Computed values

Q: What does rVV10 give for Sr2CdI6 (space group P-31m)?
A: The V/N is 42.3 Å³ per atom.

Task: estimate the r2SCAN-L result for CaLaIrRuSn2 (space group Pmm2).
Answer: V/N 24.4 Å³ per atom

Q: What does DFT-HSE06 give for SnGe4C (space group I-4m2) (at 1 GPa)?
A: The V/N is 20.3 Å³ per atom.

Task: estimate the DFT-PBEsol result for WTaRuNi (space group Pmmm).
Answer: V/N 14.2 Å³ per atom

Q: What does DFT-HSE06 give for Mg4SnC2Sb (space group P-6m2)?
A: The V/N is 18.1 Å³ per atom.

Q: What does PET-MAD-S 1.6 (machine-learned potential) give for TaTiPd2Cu2Al2 (space group P-4m2)?
A: The V/N is 14.5 Å³ per atom.

Q: What does PET-OMat-S (machine-learned potential) give for Ta3NbN2 (space group P3m1)?
A: The V/N is 13.6 Å³ per atom.

Q: What does BLYP give for KLa2TaS4O2 (space group P-1)?
A: The V/N is 24.6 Å³ per atom.

Q: What does DFT-r2SCAN give for NaLi2AcP2 (space group P-3m1)?
A: The V/N is 20.3 Å³ per atom.

Task: estimate the DFT-HSE06 result for PbSi3C3Sn (space group Pm) (ε_biax = +1% in the (001) plane).
Answer: V/N 15.8 Å³ per atom

Task: estimate the r2SCAN+SOC result for MgVGe (space group P4/nmm) (at 4 gigapascals).
Answer: V/N 16.0 Å³ per atom

Task: estimate the DFT-PBEsol result for Zn2OS (space group I-42d) (ε_biax = -3.6% in the (100) plane).
Answer: V/N 14.7 Å³ per atom